Calculated properties

We ran PBEsol on Oᵢ (q = 0) in Na₂Al₂SSe₃ in No. 5 (48-atom supercell) and found that its calculated widest DOS gap near the Fermi level EF is 2.432 eV and its calculated occupied-unoccupied gap is 2.432 eV.
When Sr₅InGe₂ in No. 69 is calculated with HSEsol, the DOS near EF (about ±0.4 eV) is 0.599 states/eV per atom.
We ran PBEsol+DMFT on Na3NbSe4 in I-43m and found that its largest lasting magnetic moment of any d shell in the paramagnetic regime is 0.000 Bohr magnetons and its largest instantaneous d-shell magnetic moment is 1.656 Bohr magnetons.
We ran r2SCAN on Pd_Co in Ir₂CoPt in No. 99 (1/8 substitution) and found that its DOS near EF (about ±0.4 eV) is 0.985 states/eV per atom, its spin polarization ratio near the Fermi energy is -13.99 %, its M_tot per cell is 12.74 Bohr magnetons and its highest spin moment of any atom is 1.990 Bohr magnetons.
When NaMgSb in No. 129 is calculated with HSE06, the calculated widest DOS gap near the Fermi level EF is 1.597 eV and the calculated occupied-unoccupied gap is 1.597 eV.
We ran PBEsol on Y₄PoTe₃ in No. 221 and found that its cell volume per atom is 28.7 Å3/atom.
We ran HSE06 on TiTa₈ (100) in No. 139 (thickness t = 9.8 Å) and found that its WF is 3.73 eV.
When Pb substituting for Sn in Li2Sn2Se3 in P-1 (1 in 10) is calculated with MS-B86bl (remark: doubtful: it includes the strain energy of another functional's geometry), the energy of substitution is -0.23 eV.